r²SCAN+D3(BJ) predicts that CdHg2Zn2Te5 (R3m) has a volume of 32 Å³ per atom.